## F⁻ attack in aqueous solution that breaks the Si–Si bond of SiH(OH)-Si on a (100)-type edge of a ten-atom silicon cage passivated with hydrogen, microsolvated by 3 extra waters, 1 mol/L etchant, associative route
PBE0-D3(BJ)/SMD//B3LYP-D4 results
remark: this method missed its lab check; the change with temperature is unreliable
base-10 logarithm of the per-bond Eyring rate in s⁻¹ at 80 °C and an etchant concentration of 1 mol L⁻¹: 2.7

## adlayer of NiCp on Si-terminated NiSi2(111), supercell area of 1.54 nm²
r2SCAN+rVV10//rev-vdW-DF2 results
remark: not checked against measurements; the surface itself rearranges; at best metastable in rev-vdW-DF2
mean formation energy per adsorbate at 5.2 per nm², against Ni(s), CH4(g) and H2(g): 6.55 eV

## Br_Si defect 5.4 Å beneath the Sc-terminated (010) surface of ScSi, axes c < a < b
RPBE on rescaled rev-vdW-DF2 geometries results
remark: the same calculation in rev-vdW-DF2 missed its lab check on pure metals
substitution energy of Br for Si (Br referenced to gas-phase HBr minus ½ H2, Si to solid Si): 1.98 eV

## reaction Al(N(CH3)2)(Cp)* → Al(Cp)* + N(CH3)2* on Al-terminated Al3Ti(110)
rev-vdW-DF2 results
remark: this method missed its lab check
barrier height from the adsorbed reactant to the transition state: 0.96 eV

## gas-phase reaction [Ta(OH)5]2 → 2 Ta(OH)5
CCSD(T)//PBE0-D3(BJ) results
remark: not checked against measurements
dissociation enthalpy ΔH at 298 K: 159.0 kJ/mol

## c-silicon, B in an interstitial position (B_{i}), in the most stable geometry along its diffusion pathway
DFT-PBEsol results
remark: a rival form or path lies close; the same calculation in r2SCAN missed its lab check
relaxation volume at charge +1, Fermi level at the top of the valence band: -4.5 Å³
relaxation volume (charge state +1, electron reservoir at the CBM): -7.5 Å³

## second intermediate (Int2) for HF2⁻ attack on Si(OH)3-GeH3 (a cluster representing SiGe) leading to Si–Ge bond rupture in water, 3 further explicit waters, etchant at 1 mol/L, associative path; at this point: with the bond broken and a new group on the center
B3LYP-D4/C-PCM results
interatomic distance r(Si-Ge) for the bond to the departing group: 4.419 Å
new-bond length d(Si–F): 1.608 Å
angle between the newly bound group and the leaving group at the reaction center: 111 °

## gas-phase reaction Hf(CH3O)(MeCp)2(CH3) + SiH(NH2)3 → HfH(CH3O)(MeCp)2 + Si(CH3)(NH2)3, second reactant: a molecular model of a hydride on nitride; surface modeled: silicon nitride
ωB97M-V//ωB97X-D3(BJ) results
transmission coefficient κ (Eckart tunneling, highest TS, 100 °C): 1
transmission coefficient κ (Eckart tunneling, highest TS, 200 °C): 1
transmission coefficient κ (Eckart tunneling, highest TS, 300 °C): 1
transmission coefficient κ (Eckart tunneling, highest TS, 400 °C): 1

## formation of the F⁺ fragment ion from gaseous HfF2(OH)2⁺ by neutral loss of HfF(OH)2
ωB97M-V//ωB97X-D3(BJ) results
remark: not checked against measurements
ΔE_diss(0 K): 12.95 eV

## Rh [Fm-3m], dissolved Ti
optB86b-vdW on r2SCAN geometries results
remark: the same calculation in r2SCAN missed its lab check on differences between solutes
equilibrium Ea for diffusion via vacancies, from the ground-state site: 3.91 eV

## amorphous multicomponent oxide with In, Ga and Zn cations in a mole ratio of 3:1:1, O atom (bonded to 2 In and 1 Ga; 3.74 Å from the defect) at an O vacancy (charge 0; the missing O was bonded to 2 In and 1 Ga; nearest metals Ga at 1.6 Å, In at 1.9 Å, In at 2.6 Å, In at 3.5 Å and In at 3.7 Å)
HSE06 on r2SCAN geometries results
remark: such values missed their lab check; a learned potential made the glass; it may ionize in a larger cell
oxygen-17 quadrupolar coupling C_Q: 5.76 MHz

## gas-phase dissociation Zn(NHMe) → Zn + NHMe
B2GP-PLYP-D3(BJ)//ωB97X-D3(BJ) results
remark: not checked against measurements
bond cleavage energy at 0 K: 0.68 eV